First-principles data

Crystal; Space group; System; Functional; Result; experimental value
CaTiO3; P4mm, no. 99; constrained to the PbTiO3 lattice; PBE0; computed bandgap 4.4 eV; unstrained CaTiO3 (Pnma): band gap 3.62 eV
ZrSnS4; P2/m, no. 10; -; PBE+D3(BJ); "arithmetic mean of the Voigt and Reuss shear moduli 21.65 GPa; E_Hill 54.05 GPa"; -